Computed values

r2SCAN+rVV10 gives C12H28Cs2MgN12O22 in P-1 an electron mass (along c) of 1.5 m_e and an electron mass (at 13° from a) of 6.9 m_e.
r2SCAN gives Rb3TaBr2F6 in C2/m a hole mass (along b) of 2.5 m_e and a hole mass (along c) of 5.4 m_e.
r2SCAN predicts that Pd5CuGe in C2/c, No. 15 has a states at the Fermi level of 0.37 per eV per atom.
r2SCAN+rVV10 gives RbHgRhCl6 in P312 a distance to the next valence band of 0.01 eV.
r2SCAN predicts that Sc6Ni16Al7 in Fm-3m, No. 225 has an interband ε2 (3 eV) of 12 and an interband ε2 (5 eV) of 6.6.
r2SCAN predicts that Mg2AgIn3 in Pmm2 has a permittivity at 633 nm (ε1) of -25 and a permittivity at 633 nm (ε2) of 15.
r2SCAN gives the 193Ir Mössbauer effect in IrPd4Pt4 in I4/mmm, No. 139 an isomer shift against Ir metal (Ir) of -0.44 mm/s.
r2SCAN predicts that Ag3OsCl2F6 in C2/m, No. 12 has a Neel temperature of 6.3 K, a mean field temperature of 9.4 K, a Curie Weiss temperature of -12 K, a magnon bandwidth of 1.9 meV, a fastest magnon speed of 1.2 km/s and a slowest magnon speed of 0.68 km/s.